Compound, Case, Theory, Remark, Intrinsic-atomic-orbital (IAO) charge of C (ground state) [e]
nitrided SiO2 layer on the basal faces of 4H-SiC, C atom (bonded to 1 F at 1.43 Å and 3 Si at 1.90 to 1.96 Å; bonded to the added F; 0.9 Å into the 4H-SiC from the interface at the C face (000-1) of 4H-SiC) at a C dangling bond (backed by three Si) with added F (charge 0; 0.2 Å into the 4H-SiC from the interface at the C face (000-1) of 4H-SiC) in a stack, DFT-HSE06, one small model of the interface, -0.49